We ran r²SCAN molecular dynamics on a recoiling Mo atom in MoS2 (molybdenum disulfide) (2H phase, S coordination 6, 150 atoms, 0 K, r2SCAN+rVV10 a and c, Miller-Bravais recoil direction [-0.32 1 -0.68 -0.47], 16° from the nearest bond, impact parameter 0.7 Å relative to the S atom 2.3 Å ahead, one trajectory, recoil energy 22.6 eV) and found that its number of molybdenum vacancies remaining is 0.00, its number of sulfur vacancies remaining is 1, its final N_int + N_off-site + N_antisite is 1, its N_repl (same-species replacements) is 0.00 and its final PKA distance d_final from its starting site is 0.1 Å.